With derived from HSE06, and from the study of doping limits (r2SCAN+rVV10, against HSE06's band edges), we obtain for ordered MgTe0.75Se0.25 (space group No. 115) an energy span from the hole-doping limit to the electron-doping limit of 3.07 eV.
Calculations on inverse spinel magnesium indium oxide (space group No. 74) with derived from HSE06, and from the study of doping limits (r2SCAN, against HSE06's band edges) yield an energy span from the hole-doping limit to the electron-doping limit of 1.63 eV.
With derived from HSE06, and from the study of doping limits (r2SCAN+rVV10, against HSE06's band edges), we obtain for ordered Hg0.25Cd0.75Te (space group No. 215) an energy span from the hole-doping limit to the electron-doping limit of 1.45 eV.
Calculations on SrAlSiN3 (space group No. 9) with derived from HSE06, and from the study of doping limits (r2SCAN, against HSE06's band edges) yield an energy span from the hole-doping limit to the electron-doping limit of 2.31 eV.
With derived from HSE06, and from the study of doping limits (r2SCAN, against HSE06's band edges), we obtain for MgTiN2 (space group No. 166) an energy span from the hole-doping limit to the electron-doping limit of 0.78 eV.
Calculations on Ca3MoO6 (space group R-3) with derived from HSE06, and from the study of doping limits (r2SCAN, against HSE06's band edges) yield an energy span from the hole-doping limit to the electron-doping limit of 2.99 eV.
With derived from HSE06, and from the study of doping limits (r2SCAN+rVV10, against HSE06's band edges), we obtain for ordered Mg0.25Hg0.75S (space group No. 215) an energy span from the hole-doping limit to the electron-doping limit of 1.42 eV.
With derived from HSE06, and from the study of doping limits (r2SCAN, against HSE06's band edges), we obtain for Ta3N5 (space group Cmcm) an energy span from the hole-doping limit to the electron-doping limit of 1.48 eV.
With derived from HSE06, and from the study of doping limits (r2SCAN, against HSE06's band edges), we obtain for Cu2MgGeSe4 (space group No. 82) an energy span from the hole-doping limit to the electron-doping limit of 0.50 eV.
Calculations on Ag2ZnGeTe4 (space group No. 82) with derived from HSE06, and from the study of doping limits (r2SCAN, against HSE06's band edges) yield an energy span from the hole-doping limit to the electron-doping limit of 0.84 eV.
Calculations on Cu2Ga2Se3S (space group No. 5) with derived from HSE06, and from the study of doping limits (r2SCAN, against HSE06's band edges) yield an energy span from the hole-doping limit to the electron-doping limit of 1.34 eV.
Calculations on Cu2ZnGeTe2S2 (space group No. 5) with derived from HSE06, and from the study of doping limits (r2SCAN+rVV10, against HSE06's band edges) yield an energy span from the hole-doping limit to the electron-doping limit of 0.45 eV.
With derived from HSE06, and from the study of doping limits (r2SCAN, against HSE06's band edges), we obtain for GeSeS (space group I212121) an energy span from the hole-doping limit to the electron-doping limit of 2.49 eV.
Calculations on HgCd2Te3 (space group No. 9) with derived from HSE06, and from the study of doping limits (r2SCAN+rVV10, against HSE06's band edges) yield an energy span from the hole-doping limit to the electron-doping limit of 1.40 eV.
With derived from HSE06, and from the study of doping limits (r2SCAN+rVV10, against HSE06's band edges), we obtain for monoclinic digallium triselenide an energy span from the hole-doping limit to the electron-doping limit of 2.12 eV.
With derived from HSE06, and from the study of doping limits (r2SCAN, against HSE06's band edges), we obtain for copper indium telluride (space group No. 122) an energy span from the hole-doping limit to the electron-doping limit of 1.06 eV.
Calculations on Nd3NSe3 (space group No. 62) with derived from HSE06, and from the study of doping limits (r2SCAN, against HSE06's band edges) yield an energy span from the hole-doping limit to the electron-doping limit of 1.83 eV.
With derived from HSE06, and from the study of doping limits (r2SCAN, against HSE06's band edges), we obtain for MgCdZn2Te4 (space group I-4) an energy span from the hole-doping limit to the electron-doping limit of 2.26 eV.
Calculations on Cd3BeS4 (space group I-42m) with derived from HSE06, and from the study of doping limits (r2SCAN, against HSE06's band edges) yield an energy span from the hole-doping limit to the electron-doping limit of 2.96 eV.
With derived from HSE06, and from the study of doping limits (r2SCAN+rVV10, against HSE06's band edges), we obtain for Cu2MgSiS4 (space group No. 121) an energy span from the hole-doping limit to the electron-doping limit of 0.96 eV.
Calculations on CuMgInTe3 (space group Cm) with derived from HSE06, and from the study of doping limits (r2SCAN+rVV10, against HSE06's band edges) yield an energy span from the hole-doping limit to the electron-doping limit of 0.67 eV.
Calculations on HgCd2S3 (space group No. 9) with derived from HSE06, and from the study of doping limits (r2SCAN+rVV10, against HSE06's band edges) yield an energy span from the hole-doping limit to the electron-doping limit of 1.84 eV.
With derived from HSE06, and from the study of doping limits (r2SCAN+rVV10, against HSE06's band edges), we obtain for Cd3Te2Se (space group Cc) an energy span from the hole-doping limit to the electron-doping limit of 2.16 eV.
Calculations on ordered Mg0.5Zn0.5S (space group No. 115) with derived from HSE06, and from the study of doping limits (r2SCAN, against HSE06's band edges) yield an energy span from the hole-doping limit to the electron-doping limit of 3.61 eV.
Calculations on Ruddlesden–Popper Sr3Ti2O7 with derived from HSE06, and from the study of doping limits (r2SCAN, against HSE06's band edges) yield an energy span from the hole-doping limit to the electron-doping limit of 3.48 eV.
With derived from HSE06, and from the study of doping limits (r2SCAN, against HSE06's band edges), we obtain for ordered Ga0.75Al0.25N (space group No. 6) an energy span from the hole-doping limit to the electron-doping limit of 4.28 eV.
Calculations on B1 cadmium sulphide with derived from HSE06, and from the study of doping limits (r2SCAN, against HSE06's band edges) yield an energy span from the hole-doping limit to the electron-doping limit of 1.91 eV.
Calculations on ScInTe3 (space group No. 160) with derived from HSE06, and from the study of doping limits (r2SCAN+rVV10, against HSE06's band edges) yield an energy span from the hole-doping limit to the electron-doping limit of 1.25 eV.
With derived from HSE06, and from the study of doping limits (r2SCAN, against HSE06's band edges), we obtain for ilmenite cadmium metastannate (space group No. 148) an energy span from the hole-doping limit to the electron-doping limit of 2.51 eV.
Calculations on double perovskite NaLa2TaO6 with derived from HSE06, and from the study of doping limits (r2SCAN, against HSE06's band edges) yield an energy span from the hole-doping limit to the electron-doping limit of 3.01 eV.
With derived from HSE06, and from the study of doping limits (r2SCAN, against HSE06's band edges), we obtain for chalcopyrite copper gallium telluride an energy span from the hole-doping limit to the electron-doping limit of 1.08 eV.
With derived from HSE06, and from the study of doping limits (r2SCAN, against HSE06's band edges), we obtain for LiCaAs (space group No. 62) an energy span from the hole-doping limit to the electron-doping limit of 2.86 eV.